surface-bound Mo(PF3)3 on silicon-terminated tetragonal MoSi2(112)
functional: rev-vdW-DF2
net Bader charge on the adsorbate: -0.19 e
work function change on adsorption (one adsorbate per 1.65 nm²): 0.34 eV
highest harmonic wavenumber of the adsorbate: 858 cm-1

reaction Ir(EtCp)* + O* → Ir(cyclo[C(CHCH3)CHCHCHCH])* + OH* on Ir(111)
functional: r2SCAN+rVV10//rev-vdW-DF2
remark: this method puts whole depositions too far uphill
reaction energy (each species adsorbed separately): 0.33 eV

polar orthorhombic (Pca2_1) ZrO2, Sc on 6.25% of cation sites, compensating O vacancies on 1.56% of O sites, uncompensated O vacancies on 1.56% of O sites, σ = 0, Zr30Sc2O62 SQS (one configuration), homogeneous P reversal through Pbcm, O anions traversing the metal planes
functional: r2SCAN+rVV10
mean travel of the anions relative to the cations: 0.719 Å
effective charge of an anion over its travel: -2.01 e

H-decorated O vacancy near the interface of amorphous SiO2 on amorphous InGaZnO4, within non-crystalline InGaZnO4, 6.3 Å from interface no. 2
functional: TASK
remark: one site in one model; the glass itself may hold the carrier; the passivant doesn't stay bonded at the defect; an unsure charge correction; the same calculation in HSE06 missed its lab check
transition level above valence band of amorphous InGaZnO4 (+3/+1): 1.99 eV

otherwise H-covered Si(001)-2×1, band of the Ge-Si stretch of SiH3 bonded to Ge (one mode per cell) at the reacting site after the step SiH3CH3(g) → SiH3* + CH3* (at the two atoms of one dimer (bare Ge and bare Ge)), 2.4 nm² cell
functional: rev-vdW-DF2
remark: the product may have lower forms
harmonic wavenumber: 337 cm-1

TiF4 + N2H4 → Ti(NH2NH)F3 + HF (gas-phase protonolysis)
functional: r2SCAN-D4//ωB97X-D3(BJ)
remark: the same calculation in ωB97M-V missed its lab check on activation energies; the saddle lies below the separated products
activation enthalpy at 298 K (from separated reactants, singlet path): 22.2 kJ/mol

monoclinic gallia, gallium-site phosphorus (P(Ga)), Wyckoff position 4i, 4-fold coordinated by O at 1.85 Å on average, Δμ_i = 0 for all elements (elemental references)
functional: rev-vdW-DF2 with HSE06 band edges
remark: not checked against measurements
formation energy with Fermi level in mid gap: -1.62 eV
most stable charge with Fermi level in mid gap: 2 e

gaseous TaCl4(OAc)⁻, doublet, anion of: (acetato)tetrachlorotantalum
functional: ωB97X-D3(BJ)
largest Cl-Ta-O angle: 152 degrees
O-Ta-O angle: 60 degrees

initially bare Mo(110), after adsorbing 4.8 S per nm², reaction H2S(g) → S(surface) + H2(g), 0.84 nm² cell
functional: RPBE//r2SCAN+rVV10
remark: r2SCAN+rVV10 missed its lab check
mean reaction energy (from zero up to this coverage): -2.53 eV

vacancy-compensated Sr-doped Pca2₁ Hf0.5Zr0.5O2, Sr on 3.12% of cation sites and vacancies on 1.56% of O sites, one Zr16Hf15SrO63 quasi-random supercell as a single-domain (001) film, equibiaxial strain of +3%, Voigt axes set with 1 on the long axis and 3 on the polarization vector counted from the fluorite structure
functional: r2SCAN+rVV10
remark: not checked against measurements
elastic constant C44: 77 GPa
elastic constant C55: 43 GPa
elastic constant C66: 82 GPa

t-ZrO2 (space group P42/nmc) with 6.25% Si on cation sites and 1.56% uncompensated V_O per O site, stress-free, Zr30Si2O63 SQS supercell, one configuration
functional: HSE06 on r2SCAN+rVV10 geometries
remark: the same calculation in r2SCAN+rVV10 missed its lab check
energy relative to the polar Pca21 phase: -29.1 meV per formula unit

CsCl-type RuAl Σ3 (112)[1-10] symmetric tilt boundary with Cu replacing Al, 1.15 solute atoms/nm²
functional: r2SCAN + Landauer transport
remark: this method missed its lab check on pure metals' clean boundaries; a lower, rearranged form isn't counted; may not be converged
specific resistance added to the clean boundary's: 0.070 fΩ m²
specific resistance: 0.725 fΩ m²
mean electron reflection probability: 49.7 %
Landauer conductance per area: 0.6849 ×10¹⁵ S/m²

In-Ga-Zn oxide (amorphous, 10:1:1 metal atomic ratio), In atom (bonded to 5 O; 3.32 Å from the defect) at interstitial H (charge -1; as H on metal; nearest metals In at 1.9 Å, In at 1.9 Å, In at 2.4 Å, Zn at 2.7 Å and In at 3.0 Å)
functional: r2SCAN
remark: such values missed their lab check, which had only other elements; a learned potential made the glass; usually not the lowest form at this charge
quadrupole coupling C_Q of ¹¹⁵In: 195 MHz
field-gradient asymmetry η: 0.58

the aqueous reaction H3PO4 + Ti(OH)2(OOH)(NHTi(OH)3) → Ti(OH)2(OOH)(OP(O)(OH)2) + Ti(OH)3(NH2), undissociated molecules at 1 mol/L in pure water, no explicit solvent
functional: LC-ωPBE-D3(BJ)/SMD//B3LYP-D4
remark: checked against only a few measurements
Gibbs energy of reaction at 25 °C: -73.4 kJ/mol

isolated Mo⁰–Ru⁰ atom pair, head-on impact, CM-frame energies, lowest electronic state obtained
functional: scalar-relativistic r2SCAN
remark: not checked against measurements
distance of closest approach (at 1000 eV): 0.679 Å
distance of closest approach (at 3000 eV): 0.4812 Å

parallel bilayer of boron phosphide on WS2 in AbA Ca stacking, stacking written from the bottom layer up, anion sites capitalized, lattice mismatch fully accommodated by strain
functional: rev-vdW-DF2 with spin-orbit coupling
remark: not checked against measurements
calculated band gap: 0.91 eV

TiO2 (anatase, 16 f.u. cell, 1 Ge in place of Ti), space group P-4m2, zero stress
functional: PBEsol
remark: not checked against measurements
lowest zone-center optical phonon (48-atom cell, no LO-TO splitting): 70 cm-1
highest zone-center optical phonon (48-atom cell, no LO-TO splitting): 811 cm-1

a-HfO2 with an OH site density of 6.7 sites/nm², reaction [C4H9O3P]H* + Ru(EtCp)2 → [C4H9O3P]Ru(EtCp)* + EtCpH (Ru(EtCp)2 = bis(ethylcyclopentadienyl)ruthenium) at a full inhibitor layer of butylphosphonic acid (bound by BuPO3H2 + OH* → PC4H10O3* + H2O; 3.3 per nm²), less one molecule per cell,, surface cell area 1.19 nm²
functional: rev-vdW-DF2//r2SCAN+rVV10
remark: not checked against measurements; one patch of a glass that a learned potential made
reaction energy (from the separated reactants to the adsorbed products): 0.75 eV
reaction energy (from the separated reactants to the separated products): 1.52 eV

gaseous SnMe3(NCO), name: (isocyanato)trimethyltin
functional: r2SCAN-D4//ωB97X-D3(BJ)
remark: not checked against measurements
vertical ionization energy: 9.22 eV
adiabatic ionization energy: 8.85 eV
adiabatic electron affinity: 0.28 eV
anion vertical detachment energy: 1.98 eV

RP-type layered perovskite Ba2TiO4, (001) film at 0% biaxial strain, space group Fmm2, the ideal Ruddlesden-Popper cell's axes a ≤ b
functional: r2SCAN+rVV10
remark: not checked against measurements; functionals disagree on whether it's polar
mean polar displacement of Ti along a: 0.061 Å
mean polar displacement of Ti along b: 0.061 Å
mean polar displacement of Ti along c: 0.000 Å

hexagonal BLuPt2 (P6_222), r2SCAN-optimized geometry
functional: HSE06
mean Fermi velocity: 3.81 ×10⁵ m/s

the reaction Ru(C6H6)(tmm)* → Ru(CH2C(CH)CH2)(C6H6)* + H* on Ru(0001), tmm: trimethylenemethane
functional: r2SCAN+rVV10//rev-vdW-DF2
remark: the same calculation in rev-vdW-DF2 missed its lab check
activation barrier from the adsorbed reactant: 0.66 eV
energy of the transition state relative to the gas-phase reactant: -1.44 eV

rock-salt magnesia, magnesium-site niobium (Nb(Mg)), energetically preferred configuration in each charge state
functional: r2SCAN
remark: the supercell may bias an open shell's anisotropy; not checked against measurements
slope of the formation energy with tensile biaxial strain in the (001) plane (charge +1, Fermi level at the valence band top, minimum over orientations): -115 meV/%
slope of the formation energy with tensile biaxial strain in the (001) plane (charge +1, Fermi level at the valence band top, maximum over orientations): -76 meV/%
slope of the formation energy with tensile strain under uniaxial stress along [110] (charge +1, Fermi level at the valence band top, minimum over orientations): -55 meV/%
slope of the formation energy with tensile strain under uniaxial stress along [110] (charge +1, Fermi level at the valence band top, maximum over orientations): -36 meV/%

wurtzite AlN alloyed with Zn and V at 4.17% and 2.08% of the cation sites, respectively, stress-free, Al45Zn2VN48 SQS supercell, one configuration
functional: PBEsol
remark: the same calculation in r2SCAN+rVV10 missed its lab check
optical permittivity perpendicular to c: 4.84
optical permittivity along c: 5.16